Computed values

Compound  Symmetry  Functional  Volume per atom [Å³ per atom]
GaNi$_{2}$Ge$_{2}$  Pmmn  r2SCAN+rVV10  14
Co$_{2}$VMg  P4/mmm  r2SCAN  13